Calculated properties

* SiO<sub>2</sub>(101) (α-cristobalite, single SiOH: 4.9 nm⁻²), N atom (in C12H34N4Zr; bonded to 2 C and Zr; one of 2 alike) of reacted Zr(NEtMe)4 (turned into C12H34N4Zr (with H2 from the slab, on O)), coverage 0.61 per nm²: PBEsol ΔSCF on r2SCAN+rVV10 geometries (remark: not checked against measurements; other products may be lower) ΔBE(N 1s) vs. N bonded to 2 C and Zr in Zr(NEtMe)4(g) 0.97 eV
* bare Ru(0001), N atom (bonded to H, C and N, and to Ru of the surface) of intact adsorbed benzotriazole, coverage 0.99 per nm²: RPBE ΔSCF on r2SCAN+rVV10 geometries (remark: not checked against measurements) core-level N 1s binding-energy shift (relative to N bonded to H, C and N in gaseous benzotriazole, after adding the adsorbate-free surface's work function) -1.53 eV
* β-Si<sub>3</sub>N<sub>4</sub> in P6<sub>3</sub>/m, hexagonal, substitutional carbon impurity at the silicon site, charge 0, atom: N with 1 C at 1.52 Å and 2 Si at 1.76 to 1.77 Å, 1.5 Å from the defect: PBEsol ΔSCF on r2SCAN geometries (remark: such values missed their lab check) N 1s core-level shift relative to the same site in the perfect crystal 0.54 eV, N 1s XPS chemical shift vs. the mean of all nitrogen sites in the defect-free crystal 0.25 eV
* amorphous HfO2 with 6.7 OH per nm², N atom (in C8H25N4Sn; bonded to 2 C and Sn; accepting an H bond from O) of reacted Sn(NMe2)4 (turned into C8H25N4Sn (with H from the slab, on Hf and O)), coverage 0.84 per nm²: PBEsol ΔSCF on r2SCAN+rVV10 geometries (remark: not checked against measurements; one small patch, and a learned potential made the glass; other products may be lower) shift in N 1s binding energy from that of N bonded to 2 C and Sn in tetrakis(dimethylamido)tin(IV) vapour -0.61 eV
* wurtzite AlN in P63mc, Ge on Al's site next to a vacancy of Al, charge -2, atom: N with 1 Ge at 1.79 Å and 2 Al at 1.82 Å, 1.8 Å from the defect: PBEsol ΔSCF on r2SCAN geometries (remark: such values missed their lab check) N 1s XPS chemical shift relative to the defect-free host -1.49 eV
* pristine p(2×2)-reconstructed Si(100) with buckled dimers, N atom (bonded to H, N and C) of intact adsorbed benzotriazole, coverage 0.85 per nm²: PBEsol ΔSCF on r2SCAN+rVV10 geometries (remark: not checked against measurements; less sure, as electrons probably drifted into a level that the hole pulls down) core-level N 1s binding-energy shift (relative to N bonded to H, C and N in gaseous benzotriazole) -0.09 eV